Computed values

Compound  Symmetry  System  Method  Remark  Result
diamond cubic Si  Fd-3m  interstitial Ir, charge 0, spin 1/2, about Cs symmetry, nucleus: Si with 4 Si at 2.33 to 2.37 Å, 2.33 Å from the atom with the most spin  DFT-HSE06  -  ∫(ρ↑ − ρ↓) dV over the atom's Voronoi cell 0.010 electrons; integrated s spin density inside the atomic PAW sphere -0.001 electrons; integrated p spin density inside the atomic PAW sphere -0.005 electrons; N$_d$↑ − N$_d$↓ in the atom's PAW sphere 0.004 electrons
4H-silicon carbide  -  $\mathrm{B_{i}}$ center, 4H polytype, charge 0, spin 1/2, about Cs symmetry, nucleus: Si with 3 C at 1.86 to 1.87 Å and 1 B at 1.87 Å, 2.88 Å from the atom with the most spin  DD-PBE0 on HSE06 geometries  this charge is never the stable one  ∫(ρ↑ − ρ↓) dV over the atom's Voronoi cell 0.062 electrons